Ta2AlC (P63/mmc), Si at an interstitial site (Si_i) / RPBE on r2SCAN geometries (remark: not checked against measurements) / heat of solution of Si from bulk silicon 1.90 eV